DFT (r2SCAN) gives the (001) face of orthorhombic nickel monoaluminide (NiAl) (Pmmn) (thickness t = 15.3 Å) a N(E) within ~0.2 eV of E<sub>F</sub> of 0.546 states/eV per atom.

DFT (PBE) gives the (010) surface of WMoGe2Si2 (Amm2) (4.6 Å film) a N(E) within ~0.2 eV of E<sub>F</sub> of 0.693 states/eV per atom.